Calculated properties

According to scalar-relativistic CCSD(T), an isolated pair of neutral Se and Ta atoms (lowest electronic state found, classical scattering by the repulsive part of the potential, by centre-of-mass energy) (remark: not checked against measurements) has a diffusion cross-section Q⁽¹⁾ at E = 100 eV of 4.79 Å², a diffusion cross-section Q⁽¹⁾ at E = 300 eV of 3.05 Å² and a diffusion cross-section Q⁽¹⁾ at E = 1000 eV of 1.71 Å².
At the r2SCAN level, an O atom (bonded to 2 In and 1 Zn; 3.42 Å from the defect) at interstitial H (charge -1; as H on metal; nearest metals Zn at 1.8 Å, In at 2.0 Å, Ga at 2.8 Å, Ga at 3.1 Å and In at 3.2 Å) in InGaZnO4 (amorphous) (remark: such values missed their lab check; a learned potential made the glass; usually not the lowest form at this charge) shows a ¹⁷O quadrupole coupling C_Q (eQV_zz/h) of 3.01 MHz and an EFG asymmetry parameter η of 0.74.
At the r2SCAN+rVV10 level, pseudomorphic Pd on Ru(0001) (1 monolayer) shows an electron work function of 4.91 eV, a nearest-neighbor distance from the first layer to substrate Ru of 2.75 Å, a first-layer Bader charge per atom of -0.13 e, a surface-layer spin moment per atom, magnitude, from Hirshfeld analysis of 0.00 Bohr magnetons and a surface d-band center vs. E_F, top layer of -2.33 eV.
At the r2SCAN+rVV10 level, a full inhibitor layer of butanethiol (bound by BuSH + OH* → C4H9S* + H2O) on amorphous SiO2 with 4.1 OH per nm² (1.45 nm² cell, 3.4 molecules per nm²) (remark: one patch of a glass that a learned potential made; the full layer is unfavourable at 200 °C and 100 Pa; the slab has a lower form; this layer may not form) shows a HOMO level of the slab relative to vacuum of -5.33 eV and a lowest unoccupied eigenvalue of the slab, aligned to the vacuum level of -1.08 eV.
At the r2SCAN level, Mg5Tl2 (space group Ibam) (r2SCAN-relaxed structure, c < a < b) shows an areal ballistic conductance for transport normal to the (111) plane of 0.458 ×10¹⁵ S/m².
According to HSE06, interstitial O in amorphous In-Ga oxide (In:Ga = 2:1) (at a site where it rests at charge 0 as a peroxide ion, with O bonded to In at 2.10 Å, In at 2.12 Å, and O bonded to In at 2.27 Å, In at 2.33 Å) (remark: a learned potential made the glass; not checked against measurements, and a related check on crystals missed; a single hole may be bound too weakly; one site in one model) has a correlation energy U of -0.94 eV.
At the PBE0-D3(BJ)//ωB97X-D3(BJ) level, the gas-phase dissociative electron attachment e⁻ + Ge(OH)(Me-amd) → Ge(OH) + Me-amd⁻ (Me-amd: N,N'-dimethylacetamidinato) (remark: not checked against measurements) shows a thermodynamic threshold (T = 0 K) of 2.03 eV.
At the HSE06-D3(BJ)//r2SCAN+rVV10 level, the reaction O-H* + Mo(PhEt)2 → O-Mo(PhEt)(PhEt·H)* (Mo(PhEt)2 = bis(ethylbenzene)molybdenum) at a full inhibitor layer of butylphosphonic acid (bound by BuPO3H2 + OH* → PC4H10O3* + H2O; 5.4 per nm²), less one molecule per cell, on a-Al2O3 slab with 7.2 surface OH per nm² (simulation cell cross-section 1.11 nm²) (remark: not checked against measurements; crowded by its periodic images; from a constrained structure, not a true saddle; one patch of a glass that a learned potential made; the reference layer relaxed to a lower form; the slab has a lower form) shows a ΔE‡ (from the adsorbed state) of 8.95 eV.